α-cristobalite SiO2(101) slab bearing 4.9 single silanols (≡Si-OH) per square nanometer of surface, band of the rock of CH3 bonded to Si (mixed with the antisymmetric Si-C stretch of CH3 bonded to Si; the 3rd highest in wavenumber of 3 such; 2 modes per cell) at the reacting site before the step O-SiMe3* + AlMe3 → O-AlMe2* + SiMe4 (earlier: SiMe3(NMe2) binds at O-H and loses NMe2 as HNMe2), cell area 1.6 nm² by r²SCAN+rVV10 (remark: such values missed their lab check in r2SCAN+rVV10; less sure, as it couples to atoms that were held) -> intensity-weighted average harmonic wavenumber 666 cm⁻¹, harmonic wavenumber after deuteration (H → D) 502 cm⁻¹